otherwise H-covered Si(001)-2×1, band of the wag of SiH2 bonded to Ge and Si (one mode per cell) at the reacting site after the step Si2H6(g) → Si2H5* + H* (at the two atoms of one dimer (bare Si and bare Ge)), 2.4 nm² cell; r2SCAN+rVV10 (remark: not checked against measurements; this method's intensities are noisy on Si and Ge, and weak ones by twofold or more; the product may have lower forms); infrared intensity I_⊥ (per cell, field perpendicular to the surface plane) 39 km/mol
hydroxylated α-cristobalite SiO₂(101) (single silanols, 4.9 OH/nm²), band of the antisymmetric Hf-O stretch of OH bonded to Hf (one mode per cell) at the reacting site before the step Hf-O-H* + SiH3(NiPr2) → Hf-O-SiH3* + HNiPr2 (earlier: HfCl4 binds at O-H and loses Cl as HCl, then H2O replaces the grafted group's Cl with OH, releasing HCl (three times)), supercell cross-section 1.6 nm²; PBEsol (remark: not checked against measurements; less sure, as it couples to atoms that were held); infrared intensity I_⊥ (per cell, field perpendicular to the surface plane) 1.3 km/mol
β-Si₃N₄(0001) (NH₂: 6.0 nm⁻², NH: 6.0 nm⁻²), band of the Si-N stretch of NH2 bonded to Si (mixed with the motion of the slab's own bonds; one mode per cell) at the reacting site before the step N-H* + SiH3(NiPr2) → N-SiH3* + HNiPr2, supercell cross-section 1.5 nm²; r2SCAN+rVV10 (remark: not checked against measurements); infrared intensity I_⊥ (per cell, field perpendicular to the surface plane) 20 km/mol